HSE run on parawollastonite-type cadmium metasilicate, uniaxially strained by +1% along [010] (remark: doubtful) finished: orientationally averaged effective hole mass (harmonic average) = 3.427 m_e